Task: estimate the HSE06 hybrid DFT result for C hopping along NH(for O)-Si⁴⁺-O at a Si(110)/SiO2 interface, model B (around 17: Si-O-Si 136° and 130°) at -3.5% strain.
Answer: defect formation energy E_form, taking the atom in crystalline silicon as the reference 2.56 eV

Task: estimate the BEEF-vdW (VASP, free layers: 3, k points: 16, layers: 6) result for oxygen chemisorbed on a one-atom-thick molybdenum overlayer on the (111) face of gold.
Answer: oxygen adsorption energy (θ = 1/4 ML) -4.65 eV and ΔE_ads(O, 1/4 → 1/2 ML) -4.46 eV

Task: estimate the a tunnelling model on HSE06 with spin–orbit coupling result for the Ga dopant occupying Si site 2 in plane 2 of an amorphous Ti₀.₅₀Si₀.₅₀ contact to Si (1 Ti and 4 Si nearest neighbors, sample 7).
Answer: log10(contact resistivity in ohm-cm²) -8.72

Task: estimate the HSE06 hybrid DFT result for the Si¹⁺–Si¹⁺–O diffusion pathway for P in Si(110)/SiO₂ interface model A (entry 29, d_Si–Si = 2.38 Å, θ_Si–O–Si = 143°) strained by -1.2%.
Answer: reaction energy of the hop 0.720 eV

Task: estimate the ωB97M-V (PySCF, basis: jun-cc-pV(Q+d)Z) result for the formation of H₃Ge–AlH–OH from AlH and H₃Ge–OH by insertion.
Answer: prereactive complex binding energy 58.67 kJ mol⁻¹

Task: estimate the r2SCAN (VASP, unrelaxed, k points: 2) result for substitutional As on Ge site 5 (5 Ti, 1 Ge and 1 Si neighbors) in the amorphous Ti₀.₃₃(Si,Ge)0.67 contact film on Si₀.₅Ge₀.₅ (sample 2).
Answer: segregation energy relative to the bulk -1.07 eV and ΔSBH for electrons -0.064 eV

Q: What does r2SCAN (VASP, four layers) give for O/Zr(0001) at -1.3% strain?
A: The oxygen adsorption energy (θ = 1/4 ML) is -6.23 eV, the ΔE_ads(O, 1/4 → 1/2 ML) is -6.07 eV and the ΔE_ads(O, 1/2 → 1 ML) is -5.36 eV.

Q: What does HSE06 (our DFT code, free layers: 2, k points: 12, layers: 4) give for O_ads on Ir(111) covered with one monolayer of Pd (strain = +1%)?
A: The oxygen adsorption energy (θ = 1/4 ML) is -0.81 eV and the work-function change Δφ at 1/4 monolayer is 1.07 eV.

Task: estimate the the mean of r2SCAN and BEEF-vdW result for O2 on Ti(0001), with oxygen at 1/4 ML.
Answer: energy barrier for O₂ dissociation 0.00 eV, O₂ dissociative chemisorption energy -11.25 eV and work function before O₂ adsorption 4.37 eV

Task: estimate the HSE06 with spin–orbit coupling result for the Sb-doped a-Ti₀.₃₃Si₀.₆₇/Si contact (sample 4, dopant on Si site 1 in plane 3, with 4 Si neighbors).
Answer: segregation energy relative to the bulk -0.6 eV and ΔSBH for electrons -0.754 eV

Task: estimate the BEEF-vdW (VASP, free layers: 2, k points: 12, layers: 4) result for oxygen on a monolayer of Pt on Cu on Pd(111) at +0.4% strain.
Answer: oxygen adsorption energy (θ = 1/4 ML) -0.81 eV

Task: estimate the PET-MAD (a learned potential) result for a single boron migration step along Si(2+)-O-Si(3+) at the interface between (001) Si and SiO₂ with +3.0% applied strain (model B, across site 19, bridge angle 148°).
Answer: reaction energy of the hop 0.810 eV